Crystal; Symmetry; System; Theory; Remark; Volume [Å³/atom]
iron aluminum selenide (Fe2AlSe2); I4/mmm; -; revTPSS; -; 17.2
vanadium telluride (V5Te4); I4/m; at 1.5 GPa; r²SCAN; doubtful; 22.4
molybdenum ruthenium cobalt silicide (MoRuCoSi3); Pmm2; -; PET-OMat-S (machine-learned potential); -; 14.8
MnFe2Pt2Ni intermetallic; P4/mmm; -; GGA-PBEsol; not the ground state; 13.0
Pd5Ni4 intermetallic; Immm; +2% uniaxial strain along [100]; SevenNet-0 (machine-learned potential); -; 13.5
B2 PdAl; Pm-3m; +0.8% biaxial strain in the (001) plane; HSE; doubtful: the k-mesh, or the interpolation on it, may be too coarse; 14.3
MoSSe3Sn; Pm; -; rev-vdW-DF2; -; 24.0
iridium lithium magnesium germanide (Ir8Li3MgGe4); I4/mmm; -; HSE; -; 13.2
WAl5 intermetallic; R32; -; HSEsol; -; 15.0
MnPtNi4 intermetallic; Cmmm; -; PET-OMat-S (machine-learned potential); -; 12.0
scandium cobalt silicide (Sc3Co4Si4); Immm; -; PET-OMat-S (machine-learned potential); -; 14.1
Cs2NaO4Sb; I-4; at 1.5 GPa; GGA-PBEsol; -; 20.5